When AlGaS4Zn (No. 82) (-2.4% biaxial strain in the (001) plane) is calculated with r2SCAN+rVV10 (remark: doubtful), the effective mass of electrons is 0.30 m_e.

When As2BrClSr4 (No. 2) is calculated with OFR2, the effective mass of electrons is 0.41 m_e.